monoclinic InN3ScY (Cm), [001]–[010] shear strain: +1.5%; r²SCAN; mean nearest-neighbor separation 2.287 Å; shortest center-to-vertex distance in the Sc coordination polyhedron 2.226 Å; longest Sc–neighbour distance in the first coordination sphere 2.441 Å
rhombohedral indium oxide (R-3), [0001]–[11-20] shear strain: +3.6%; r²SCAN; mean nearest-neighbor separation 2.117 Å; shortest center-to-vertex distance in the O coordination polyhedron 2.104 Å; longest O–neighbour distance in the first coordination sphere 2.365 Å
trigonal CsI2Na (P-3m1), using the CsInI2 cell parameters; GGA-PBE; mean nearest-neighbor separation 3.629 Å; average distance from the Na site to its 6 nearest neighbors 3.514 Å
ZrSnS4 (P3m1), +4.5% shear strain between [1-100] and [0001]; PBE+D3(BJ); mean nearest-neighbor separation 2.563 Å; shortest center-to-vertex distance in the Sn coordination polyhedron 2.570 Å; longest Sn–neighbour distance in the first coordination sphere 2.581 Å
orthorhombic O4TaV (Cmmm), using the TaNbO4 cell parameters; r²SCAN; mean nearest-neighbor separation 2.006 Å; average distance from the V site to its 6 nearest neighbors 2.071 Å
molybdenum disulfide, two-dimensional structure, strained -2% along both in-plane axes; GGA-PBE; mean nearest-neighbor separation 2.408 Å; thickness between the outermost atoms 3.497 Å; shortest center-to-vertex distance in the Mo coordination polyhedron 2.383 Å; longest Mo–neighbour distance in the first coordination sphere 2.735 Å
monoclinic Al4F3N3 (C2), biaxially strained by +2% in the (001) plane, cell otherwise fixed; GGA-PBE; mean nearest-neighbor separation 1.895 Å; shortest center-to-vertex distance in the Al coordination polyhedron 1.869 Å; longest Al–neighbour distance in the first coordination sphere 2.246 Å
trigonal MoN2Zr (P-3m1), biaxially strained by +1.5% in the (11-20) plane, cell otherwise fixed; GGA-PBE; mean nearest-neighbor separation 2.248 Å; shortest center-to-vertex distance in the Mo coordination polyhedron 2.220 Å; longest Mo–neighbour distance in the first coordination sphere 2.224 Å
orthorhombic MoO9W2 (Cmmm), biaxially strained by +1% in the (001) plane, cell otherwise fixed; GGA-PBE; mean nearest-neighbor separation 1.923 Å; shortest center-to-vertex distance in the Mo coordination polyhedron 1.915 Å; longest Mo–neighbour distance in the first coordination sphere 1.928 Å
Cs4LiAgV2O8 (Cm), +3% uniaxial strain along [100], other dimensions held; GGA-PBEsol; mean nearest-neighbor separation 2.091 Å; shortest center-to-vertex distance in the Li coordination polyhedron 1.943 Å; longest Li–neighbour distance in the first coordination sphere 2.061 Å
monoclinic Ge2O8SiSn (Pm), biaxially strained by +1% in the (001) plane, cell otherwise fixed; GGA-PBEsol; mean nearest-neighbor separation 1.882 Å; shortest center-to-vertex distance in the Ge coordination polyhedron 1.907 Å; longest Ge–neighbour distance in the first coordination sphere 1.932 Å
cubic O6SnSr2Ti (Fm-3m), using the Sr2ZrSnO6 cell parameters; GGA-PBEsol; mean nearest-neighbor separation 2.186 Å; average distance from the Ti site to its 6 nearest neighbors 1.996 Å
Li3Al2Bi2 (C2/m), +2% biaxial strain in the (010) plane, other dimensions held; GGA-PBEsol; mean nearest-neighbor separation 2.838 Å; shortest center-to-vertex distance in the Bi coordination polyhedron 2.806 Å; longest Bi–neighbour distance in the first coordination sphere 3.028 Å
Bi2MnTe4, two-dimensional structure, strained +1.5% along both in-plane axes; GGA-PBEsol; mean nearest-neighbor separation 2.971 Å; thickness between the outermost atoms 10.60 Å; shortest center-to-vertex distance in the Te coordination polyhedron 2.898 Å; longest Te–neighbour distance in the first coordination sphere 3.026 Å
orthorhombic O8SiSn3 (Cmmm), [001] axis strained by +3%, remaining dimensions unchanged; GGA-PBE; mean nearest-neighbor separation 1.949 Å; shortest center-to-vertex distance in the O coordination polyhedron 1.863 Å; longest O–neighbour distance in the first coordination sphere 2.100 Å
orthorhombic GeO8Sn3 (Pmmm), [001]–[010] shear strain: +0.75%; GGA-PBE; mean nearest-neighbor separation 2.023 Å; shortest center-to-vertex distance in the Sn coordination polyhedron 2.046 Å; longest Sn–neighbour distance in the first coordination sphere 2.151 Å